DFT results

amorphous MoO3 with 4.1 OH per nm² (a model of molybdenum's native oxide), reaction [C5H4N]H* + Hf(NMe2)4 → [C5H4N]Hf(NMe2)3* + HNMe2 (Hf(NMe2)4 = tetrakis(dimethylamido)hafnium) at a full inhibitor layer of pyridine (bound by pyridine → C5H4N* + H*; 2.0 per nm²), 1.46 nm² cell, gas at 10 Pa by transition-state theory on optB88-vdW//r²SCAN+rVV10 (remark: not checked against measurements; from a constrained structure, not a true saddle; its electronic state is in doubt; one patch of a glass that a learned potential made; with estimated vibrations) -> log10[k(250 °C)/s⁻¹] for the adsorbed precursor state reacting 10.0
amorphous HfO2 surface with an OH density of 6.7 nm⁻², reaction [C6H6N]* + Hf(NO3)4 → NO3* + [C6H6N]Hf(NO3)3 at a full inhibitor layer of aniline (bound by aniline + OH* → C6H6N* + H2O; 4.2 per nm²), 1.19 nm² cell, gas at 10 Pa by transition-state theory on optB88-vdW//r²SCAN+rVV10 (remark: not checked against measurements; from a constrained structure, not a true saddle; one patch of a glass that a learned potential made; the true top may be higher; with estimated vibrations) -> log10[k(250 °C)/s⁻¹] for the adsorbed precursor state reacting -4.0, log10(k_rev/s⁻¹) at 250 °C -4.2, log10 of the reactive sticking probability at 250 °C -16.1
bare tungsten(110), reaction [C5H7O2]* + Ru(tmm)(CO)3 → [C5H7O2]Ru(tmm)(CO)2* + CO (Ru(tmm)(CO)3 = tricarbonyl(trimethylenemethane)ruthenium) at a full inhibitor layer of acetylacetone (enol) (bound by Hacac → C5H7O2* + ½ H2; 2.7 per nm²), 1.48 nm² cell, gas at 10 Pa by transition-state theory on rev-vdW-DF2//r²SCAN+rVV10 (remark: not checked against measurements; a higher saddle may lie on the way; from a constrained structure, not a true saddle; the top may be a constrained point on the way into the layer; with estimated vibrations) -> log10[k(250 °C)/s⁻¹] for the adsorbed precursor state reacting -14.0
bare Mo(110), reaction [C4H7O]* + MoCl5 → Cl* + [C4H7O]MoCl4* at a full inhibitor layer of butanal (bound by butanal → C4H7O* + ½ H2; 5.9 per nm²), less one molecule per cell,, 1.54 nm² cell, gas at 10 Pa by transition-state theory on rev-vdW-DF2//r²SCAN+rVV10 (remark: not checked against measurements; each molecule is taken to wait as the bound ion; from a constrained structure, not a true saddle; the adsorbed precursor is ionized, so this holds only at about one per cell; the rate leaves out the wait in a deeper state, so may be far too fast; the top may be a constrained point on the way into the layer; with estimated vibrations) -> log10[k(400 °C)/s⁻¹] for the adsorbed precursor state reacting 7.8
bare TiN(100), reaction RuCpEt(CO)2 → Ru(C5H5)(CO)2* + Et* (RuCpEt(CO)2 = dicarbonyl(cyclopentadienyl)(ethyl)ruthenium) at a full inhibitor layer of acetylacetone (enol) (bound by Hacac → C5H7O2* + ½ H2; 3.4 per nm²), 1.78 nm² cell, gas at 10 Pa by transition-state theory on optB88-vdW//r²SCAN+rVV10 (remark: not checked against measurements; from a constrained structure, not a true saddle; its electronic state is in doubt; with estimated vibrations) -> log10[k(250 °C)/s⁻¹] for the adsorbed precursor state reacting -34.4
hydroxylated (0001) face of hexagonal wurtzite ZnO with OH in bridging positions at 5.6 groups per nm², reaction Ru(tmm)(CO)3 → Ru(tmm)(CO)2* + CO (Ru(tmm)(CO)3 = tricarbonyl(trimethylenemethane)ruthenium) at a full inhibitor layer of (dimethylamino)trimethylsilane (bound by SiMe3(NMe2) + H* → SiC3H9* + C2H7N; 2.8 per nm²), less one molecule per cell,, 1.44 nm² cell, gas at 10 Pa by transition-state theory on ωB97M-V//r²SCAN+rVV10 (remark: not checked against measurements; from a constrained structure, not a true saddle; the polar slab has an unscreened field; with estimated vibrations) -> log10[k(250 °C)/s⁻¹] for the adsorbed precursor state reacting -4.5
clean c-TaN(100), distorted, reaction MoO2Cl2 → MoO2Cl* + Cl* at a full inhibitor layer of pyridine (bound by pyridine → C5H4N* + ½ H2; 5.2 per nm²), 1.54 nm² cell, gas at 10 Pa by transition-state theory on rev-vdW-DF2//r²SCAN+rVV10 (remark: not checked against measurements; the adsorbed precursor is ionized, so this holds only at about one per cell; the ideal slab's distortion is peculiar to this cell; the reference layer relaxed to a lower form; with estimated vibrations) -> log10[k(400 °C)/s⁻¹] for the adsorbed precursor state reacting -12.3
bare copper(111), reaction Co(CO)3(NO) → O* + C3CoNO3*, 0.88 nm² cell, gas at 10 Pa by transition-state theory on rev-vdW-DF2//r²SCAN+rVV10 (remark: this method missed its lab check on sticking probabilities) -> log10[k(250 °C)/s⁻¹] for the adsorbed precursor state reacting 6.1, log10(k_rev/s⁻¹) at 250 °C -0.5, log10 of the forward rate per site in s⁻¹ at 250 °C, ignoring the reverse reaction -3.6
Si(100)-(2×1), with one NH2 and one H on each dimer, and every NH2 on the same side of the row, reaction [C4H9S]* + MoCl5 → Cl* + [C4H9S]MoCl4 at a full inhibitor layer of butanethiol (bound by BuSH + NH2* → C4H9S* + NH3; 3.4 per nm²), less one molecule per cell,, 1.18 nm² cell, gas at 10 Pa by transition-state theory on optB88-vdW//r²SCAN+rVV10 (remark: not checked against measurements; an unconfirmed saddle; with estimated vibrations) -> log10[k(400 °C)/s⁻¹] for the adsorbed precursor state reacting 5.4
bare ruthenium(0001), reaction [C4H10Si]* + Ru(tmm)(CO)3 → [C4H10Si]Ru(tmm)(CO)2* + CO (Ru(tmm)(CO)3 = tricarbonyl(trimethylenemethane)ruthenium) at a full inhibitor layer of butylsilane (bound by SiH3(nBu) → SiC4H10* + H2; 6.3 per nm²), less one molecule per cell,, 1.57 nm² cell, gas at 10 Pa by transition-state theory on optB88-vdW//r²SCAN+rVV10 (remark: not checked against measurements; a structure isn't fully relaxed; from a constrained structure, not a true saddle; the reference layer relaxed to a lower form; with estimated vibrations) -> log10[k(250 °C)/s⁻¹] for the adsorbed precursor state reacting -52.7
SiO2(101) (α-cristobalite, 4.9 surface Cl/nm²), reaction Cl* + Hf(MeCp)2Me(OMe) → Me* + Hf(MeCp)2Cl(OMe) (Hf(MeCp)2Me(OMe) = methoxo(methyl)bis(methylcyclopentadienyl)hafnium), 1.63 nm² cell, gas at 10 Pa by transition-state theory on optB88-vdW//r²SCAN+rVV10 (remark: r2SCAN+rVV10 missed its lab check on sticking probabilities; a higher saddle may lie on the way; with estimated vibrations) -> log10[k(250 °C)/s⁻¹] for the adsorbed precursor state reacting -1.6
bare rhodium(111), reaction Ru(EtCp)2 → Ru(EtCp)* + EtCp* (Ru(EtCp)2 = bis(ethylcyclopentadienyl)ruthenium) at a full inhibitor layer of (dimethylamino)trimethylsilane (bound by SiMe3(NMe2) → SiC5H14N* + ½ H2; 2.0 per nm²), less one molecule per cell,, 0.99 nm² cell, gas at 10 Pa by transition-state theory on rev-vdW-DF2//r²SCAN+rVV10 (remark: not checked against measurements; crowded by its periodic images; from a constrained structure, not a true saddle; its electronic state is in doubt; r2SCAN+rVV10's magnetism here may be an artefact; with estimated vibrations) -> log10[k(250 °C)/s⁻¹] for the adsorbed precursor state reacting 3.0
amorphous Al2O3 surface with an OH density of 7.2 nm⁻², reaction MoCl5 → MoCl4* + Cl* at a full inhibitor layer of pinacolborane (bound by HBpin + H* → BC6H12O2* + H2; 2.7 per nm²), less one molecule per cell,, 1.11 nm² cell, gas at 10 Pa by transition-state theory on rev-vdW-DF2//r²SCAN+rVV10 (remark: not checked against measurements; from a constrained structure, not a true saddle; one patch of a glass that a learned potential made; the slab has a lower form; with estimated vibrations) -> log10[k(400 °C)/s⁻¹] for the adsorbed precursor state reacting 7.0
clean (110) surface of NiAl, reaction [C4H9S]* + Ru(EtCp)2 → EtCp* + [C4H9S]Ru(EtCp) (Ru(EtCp)2 = bis(ethylcyclopentadienyl)ruthenium) at a full inhibitor layer of butanethiol (bound by BuSH → C4H9S* + ½ H2; 6.5 per nm²), 0.92 nm² cell, gas at 10 Pa by transition-state theory on optB88-vdW//r²SCAN+rVV10 (remark: not checked against measurements; a surface atom is drawn up, over an unknown barrier; an inhibitor lifts off the surface, over an unknown barrier; crowded by its periodic images; from a constrained structure, not a true saddle; with estimated vibrations) -> log10[k(250 °C)/s⁻¹] for the adsorbed precursor state reacting -27.7
bare cobalt(0001), reaction CoCp(CO)2 → Co(CO)2* + C5H5* (CoCp(CO)2 = dicarbonyl(cyclopentadienyl)cobalt) at a full inhibitor layer of acetylacetone (enol) (bound by Hacac → C5H7O2* + ½ H2; 2.7 per nm²), less one molecule per cell,, 1.47 nm² cell, gas at 10 Pa by transition-state theory on optB88-vdW//r²SCAN+rVV10 (remark: not checked against measurements; from a constrained structure, not a true saddle; other bonds change too; with estimated vibrations) -> log10[k(250 °C)/s⁻¹] for the adsorbed precursor state reacting 2.5
non-crystalline Ta2O5 with 4.7 OH groups per square nanometre and Mo(=NtBu)2(NMe2) grafted onto O by dimethylamine elimination between Mo(=NtBu)2(NMe2)2 and a surface O-H group, reaction Mo(NtBu)2(NMe2)* + H2 → MoH(NtBu)(NHtBu)(NMe2)*, 1.27 nm² cell, gas at 10 Pa by transition-state theory on rev-vdW-DF2//r²SCAN+rVV10 (remark: not checked against measurements; one patch of a glass that a learned potential made; the reference surface relaxed to a lower form; the slab has a lower form; with estimated vibrations) -> log10[k(250 °C)/s⁻¹] for the adsorbed precursor state reacting -3.7